{"compound": "SrLaMnSbO6", "space_group": "Pc, No. 7", "method": "r²SCAN+U", "net magnetic moment [μB per atom]": 0.00}
{"compound": "lanthanum yttrium telluride (LaY2Te4)", "space_group": "Cmcm, No. 63", "method": "r²SCAN+rVV10", "net magnetic moment [μB per atom]": 0.00}
{"compound": "Nd2HgO4", "space_group": "C2/m", "method": "DFT-r2SCAN", "remark": "4f moments left out", "net magnetic moment [μB per atom]": 0.00}
{"compound": "Ca3InP3", "space_group": "Pnma", "method": "DFT-r2SCAN", "net magnetic moment [μB per atom]": 0.00}
{"compound": "thallium titanium nitride (TlTi3N2)", "space_group": "P63/mmc, No. 194", "method": "DFT-r2SCAN", "net magnetic moment [μB per atom]": 0.00}
{"compound": "sodium calcium lutetium fluoride (NaCaLuF6)", "space_group": "P3, No. 143", "method": "DFT-r2SCAN", "net magnetic moment [μB per atom]": 0.00}
{"compound": "ordered Ga2Ge0.25Si1.75O7", "space_group": "P1, No. 1", "method": "DFT-r2SCAN", "net magnetic moment [μB per atom]": 0.00}
{"compound": "HoU2Ni9 intermetallic", "space_group": "R-3m, No. 166", "method": "DFT-r2SCAN", "remark": "4f moments left out", "net magnetic moment [μB per atom]": 0.00}
{"compound": "Mg4TeSe3", "space_group": "R3m", "method": "r²SCAN+rVV10", "net magnetic moment [μB per atom]": 0.00}
{"compound": "K2Sn2Se5", "space_group": "C2/c", "method": "DFT-r2SCAN", "net magnetic moment [μB per atom]": 0.00}
{"compound": "neodymium rhodium antimonide (NdRh3Sb2)", "space_group": "C2/m, No. 12", "method": "DFT-r2SCAN", "remark": "4f moments left out", "net magnetic moment [μB per atom]": 0.00}
{"compound": "SnNb16V15O80", "space_group": "Cm", "method": "DFT-r2SCAN", "remark": "the magnetic order is undecided", "net magnetic moment [μB per atom]": 0.01}
{"compound": "LiGeSbTe3", "space_group": "P3m1", "method": "r²SCANh", "net magnetic moment [μB per atom]": 0.00}
{"compound": "ThSbTe", "space_group": "P4/nmm, No. 129", "method": "DFT-r2SCAN", "net magnetic moment [μB per atom]": 0.00}
{"compound": "AgCu3In4Se8", "space_group": "P1", "method": "r²SCAN+rVV10", "net magnetic moment [μB per atom]": 0.00}
{"compound": "ordered Ga0.5Al0.5Te", "space_group": "P-6m2, No. 187", "method": "DFT-r2SCAN", "net magnetic moment [μB per atom]": 0.00}